{"formula": "Ga2 Mn2 Se5", "case": "2D sheet, two layers, turned 180°, Se over a deeper Se", "xc": "r2SCAN+rVV10", "remark": "doubtful", "degree of spin polarisation around EF [%]": 73.55}